PBE predicts that the neutral Al vacancy (next to 8 Al, 2 Ta and 2 Ti) in Al9NbTaTi in Fmm2 (36-atom cell) has a density of states within about 0.4 eV of the Fermi level of 0.393 states/eV per atom. PBEsol gives the neutral Hf vacancy in Ti2ZrHfN4 in Pmmm (32-atom cell) a density of states within about 0.4 eV of the Fermi level of 0.387 states/eV per atom. PBE predicts that neutral antisite Ge on the C sublattice in Si2CGe in P3m1 (36-atom cell) has a density of states within about 0.4 eV of the Fermi level of 0.208 states/eV per atom. LDA gives Hf on the Ti site (3-fold site) in Ti8C5 in R-3m (1 in 16) (remark: doubtful: the average over energy may be far from the value at the Fermi level itself, and can even change the other way) a density of states within about 0.4 eV of the Fermi level of 0.515 states/eV per atom. optB86b-vdW gives P substituting for Se (site 3 of 5) in Hf4Se5Te3 in Cm (10% P) a density of states within about 0.4 eV of the Fermi level of 0.216 states/eV per atom. r2SCAN predicts that neutral H at an interstitial site in Ti2SiGe in Pmmm (32-atom cell) has a density of states within about 0.4 eV of the Fermi level of 0.549 states/eV per atom. LDA predicts that Zr2HfN3 in P-6m2 has a density of states within about 0.4 eV of the Fermi level of 0.257 states/eV per atom. PBEsol gives Cd3Nb2Sb2P2 in Cmm2 a density of states within about 0.4 eV of the Fermi level of 0.603 states/eV per atom. LDA gives Co on the Fe site in B27 FeB (25% Co) a density of states within about 0.4 eV of the Fermi level of 0.798 states/eV per atom, a spin polarisation near the Fermi level of -56.35 %, a net spin moment of the cell of 3.264 μB and a largest spin moment on one atom of 1.175 μB. PBEsol+D3(BJ) predicts that alpha-AgF2 in Pbca has a density of states within about 0.4 eV of the Fermi level of 0.535 states/eV per atom. PBE gives the neutral Nb vacancy (next to 2 C and 4 N) in Nb5CN4 in I4/m (30-atom cell) a density of states within about 0.4 eV of the Fermi level of 0.288 states/eV per atom. PBEsol predicts that Pt3Pd2La in Cmmm has a density of states within about 0.4 eV of the Fermi level of 0.705 states/eV per atom and an energy of mixing from LaPd5 and LaPt5 in the P6/mmm structure of 9.588 meV/atom.